DFT results

PET-OMAD-S (machine-learned potential) gives Al5N4 [R-3m] (remark: doubtful: it includes the strain energy of another functional's geometry) a ΔE_f of -1.1 eV atom⁻¹. PBEsol predicts that Mg3Si2Sr3Zn [P-62m, #189] has a ΔE_f of -0.3 eV atom⁻¹. RPA@r²SCAN gives NbSc2Zn [P4/mmm, #123] a ΔE_f of -0.1 eV atom⁻¹. PBEsol gives Mg4Mn4Sn2SiGe [Imm2] a ΔE_f of -0.1 eV atom⁻¹. MACE-MPA-0 (machine-learned potential) gives GaOSc2Zr [P4/mmm, #123] a ΔE_f of -1.5 eV atom⁻¹. LDA predicts that In2Ga2AlAs5 [R3m] has a ΔE_f of -0.3 eV atom⁻¹. SCAN+rVV10 gives Mg2O7Sb2 [C2/m, #12] a ΔE_f of -2.1 eV atom⁻¹. HSE06 predicts that H6RhY [R-3m, #166] has a ΔE_f of -0.5 eV atom⁻¹.